crystal; case; functional; remark; result
reaction of Si(NH2)(NHSiH3)3 with H2O in water to give NH3 and Si(OH)(NHSiH3)3; 1 mol dm⁻³ in pure water, undissociated forms, no explicit solvent; ωB97M-V/SMD//B3LYP-D4; checked against only a few measurements; "Gibbs energy of reaction at 25 °C -50.5 kJ/mol; electronic energy of reaction -41.2 kJ/mol"
rutile TiO2 with 2 Ti replaced by Y and 1 oxygen vacancy in a supercell of 8 formula units; epitaxial (001) film at -2% biaxial strain, lowest in energy of the configurations tested, Imm2, referred to ideal rutile axes, a ≤ b; PBEsol on r2SCAN+rVV10 geometries; this method missed its lab check; "optical permittivity along a 5.39; optical permittivity along b 5.39; optical permittivity along c 5.92"
amorphous In-Ga-Zn oxide (In:Ga:Zn = 2:1:3); "O atom (bonded to 2 In, 1 Ga and 1 Zn; 2.73 Å from the defect) at interstitial H (charge +1; as a hydroxyl; nearest metals Zn at 2.3 Å, Zn at 2.4 Å, Ga at 2.5 Å, In at 2.9 Å and In at 2.9 Å)"; DFT-r2SCAN; "such values missed their lab check; a learned potential made the glass"; "quadrupole coupling C_Q of ¹⁷O 3.37 MHz; field-gradient asymmetry η 0.37"
a-Ga-Zn-O (cation ratio Ga:Zn = 1:1); Ga atom (bonded to 4 O at 1.76 to 1.96 Å), quenched, defect-free, sample ID 2; r2SCAN with semicore states; "such values missed their lab check; a learned potential made the glass"; quadrupole coupling C_Q of ⁷¹Ga 29.0 MHz
amorphous oxide with a metal composition of In:Ga:Zn = 2:2:1; "Zn atom (bonded to 4 O; 2.55 Å from the defect) at interstitial H (charge -1; as a hydroxyl; nearest metals Zn at 2.4 Å, Zn at 2.5 Å, In at 2.8 Å, In at 2.9 Å and In at 2.9 Å)"; DFT-r2SCAN; "such values missed their lab check; a learned potential made the glass; metals trap two of the electrons, and in HSE06 such forms are almost never as stable as charge +1; includes a lasting rearrangement of the glass"; "quadrupole coupling C_Q of ⁶⁷Zn 34.0 MHz; field-gradient asymmetry η 0.54"
thermal ALD of Mo on Mo(321) from MoOCl4, then O2; doses: 10 Pa for 2 s then 100 Pa for 10 s, with 5 s purges; a mean-field microkinetic model on RPBE//rev-vdW-DF2 (worse than guessing on published processes); "this model missed its lab check; every site acts as a step edge in the model; saturation is unsure, as dense layers rebuild the surface; no growth of Mo, with solid Mo4O11 favoured; that may be false, as this functional puts deposition too far uphill"; "net Mo growth per cycle (100 °C) 0.00 atoms/nm²; net Mo growth per cycle (200 °C) 0.00 atoms/nm²; net Mo growth per cycle (300 °C) 0.00 atoms/nm²; net Mo growth per cycle (400 °C) 0.00 atoms/nm²"
Co5 cluster on Pt(111); minimum-energy surface-parallel geometry; r2SCAN+rVV10; -; "shortest Co-Co distance within the cluster 2.41 Å; shortest distance to a surface Pt atom 2.44 Å; net Bader charge on the cluster 1.94 e; net Hirshfeld spin moment on the cluster 11.3 μB; adhesion energy against the free cluster frozen in this shape (positive if bound) 12.81 eV"
hydroxylated anatase TiO2(001), OH_t density = 4.7 nm⁻² (t = terminal); reaction O-H* + MoO2Cl2 → O-MoO2Cl* + HCl (first ligand exchange), periodic surface cell, 1.28 nm²; rev-vdW-DF2//r2SCAN+rVV10; "not checked against measurements; a more strongly bound state lies off this path"; adsorption energy before reaction (negative if bound) -0.75 eV
amorphous In-Zn oxide (In:Zn = 1:1); "In atom (neighbours O at 2.10, 2.21, 2.28, 2.37 and 2.45 Å; H at 1.84 Å; nearest metal In at 3.12 Å; 1.84 Å from the defect) at interstitial H (charge -1; as H on metal; nearest metals In at 1.8 Å, Zn at 1.9 Å, In at 2.5 Å, In at 2.8 Å and Zn at 2.8 Å)"; r2SCAN ΔSCF; "not checked against measurements; a learned potential made the glass; usually not the lowest form at this charge; without the cell's charged background, about 0.2 eV higher per unit of positive charge"; core-level In 3d binding-energy shift (relative to its element's mean in the defect-free film) 0.21 eV
a free-standing (101) film of 6 cation layers cut from tetragonal (P42/nmc) HfO2; indexed on a 3.6 × 3.6 × 5.2 Å cell, bare, doped with 1 Si for Hf per 45 Å² cell, dopants in the outermost cation layer; LDA on r2SCAN+rVV10 geometries; "the same calculation in r2SCAN+rVV10 missed its lab check; the doped film is only metastable"; segregation energy from the film's middle (negative if favorable) 0.026 eV per Si
amorphous InGaZnO4 cooled from the melt at 270 K/ps; O atom (bonded to 2 In and 1 Ga at 1.86 to 2.11 Å), quenched, defect-free, sample ID 3; r2SCAN with semicore states; "such values missed their lab check; a learned potential made the glass"; quadrupole coupling C_Q of ¹⁷O 4.45 MHz
In in place of one Ru atom 3.9 Å below the stepped Ru(10-15) surface; -; rev-vdW-DF2; -; "height of In above the clean surface's top atoms -3.82 Å; displacement of In from the lattice site 0.07 Å; distance from In to the nearest Ru 2.71 Å; Bader charge of In 0.52 e; largest displacement of a host atom 0.17 Å"